Computed values

- bare Ir(111), reaction Ta(NMe2)5 → Ta(NMe2)4* + NMe2* (dissociative adsorption), 1.02 nm² cell: rev-vdW-DF2//r2SCAN+rVV10 (remark: r2SCAN+rVV10 missed its lab check on barriers; crowded by its periodic images) surface reaction barrier from the adsorbed reactant, E_act 0.03 eV, ETS relative to separated reactants -1.33 eV, activation energy for the back reaction 0.72 eV, overall energy barrier (largest rise from any state to a later one) 0.03 eV
- diamond cubic Si, B(i) defect: DD-RSH-CAM (remark: a lower state may be missing; a further charge may be stable; this method missed its lab check) lowest stable charge state -1 e
- an O vacancy with added NH near the interface of amorphous Al2O3 on amorphous InGaZnO4, 0.6 Å into the amorphous Al2O3 from interface 1: HSE06 (remark: one site in one model; the passivant doesn't stay bonded at the defect) integrated spin density in charge state +1 1 μB, largest local magnetic moment by Hirshfeld analysis, on N, charge state +1 0.69 μB
- amorphous SiO2 with 4.1 OH per nm², Hf atom (in ClHf; bonded to Cl, and to 3 O of the surface) of the adsorbed product of the step O-H* + (O)2HfCl2* → (O)3HfCl* + HCl (earlier: HfCl4 binds at O-H and loses Cl as HCl, then the grafted group loses Cl as HCl to another O-H), coverage 0.69 per nm²: HSE06 ΔSCF on r2SCAN+rVV10 geometries (remark: not checked against measurements; one small patch, and a learned potential made the glass; the surface is metastable, as it has a lower form; the product may have lower forms; less sure for a transition metal in a compound) hafnium 4f7/2 core-electron binding energy shift (ΔCEBE) from Hf bonded to 4 Cl in gaseous HfCl4 -0.99 eV
- gas-phase reaction Nb(OEt)5 + NH3 → Nb(NH2)(OEt)4 + EtOH: transition-state theory on PBE0-D3(BJ) (remark: not checked against measurements; the saddle lies below the separated products; the barrier from the reactants' complex may be much higher) log10(k_obs/s⁻¹) under pseudo-first-order conditions, 100 Pa co-reactant, 200 °C 0.0, log10(k_obs/s⁻¹) under pseudo-first-order conditions, 100 Pa co-reactant, 300 °C 0.3, log10(k_obs/s⁻¹) under pseudo-first-order conditions, 100 Pa co-reactant, 400 °C 0.6
- F⁻-induced Ge–H bond scission in the SiGe model cluster Ge(SiH3)2F–H in water, 3 further explicit waters, etchant at 1 mol/L, associative path: PBE0-D3(BJ)/SMD//B3LYP-D4 (remark: this method missed its lab check; the change with temperature is unreliable; ωB97M-V's barriers for Ge and SiGe are far above those from measured etch rates) log10 k (Eyring, per bond, k in s⁻¹, 80 °C, 1 M etchant) -10.1
- gas-phase electron-impact dissociative ionization SiCl3(NCO) + e⁻ → Cl⁺ + SiCl2(NCO) + 2e⁻: PBE0-D3(BJ)//ωB97X-D3(BJ) (remark: not checked against measurements) thermochemical reaction threshold ΔE(0 K) 17.60 eV
- bixbyite In2O3, Cl interstitial migration, path: the lowest for long-range travel, charge +1: PBEsol (remark: a rival form or path lies close; not checked against measurements) lowest eigenvalue of the saddle-point elastic dipole tensor relative to the orientation-averaged ground state (positive for lattice expansion) -4.3 eV, intermediate principal value of the saddle-point elastic dipole tensor relative to the orientation-averaged ground state (positive = expansive) -1.7 eV, largest eigenvalue of ΔPij = Pij(saddle) − ⟨Pij(ground state)⟩ averaged over orientations (positive for lattice expansion) 7.3 eV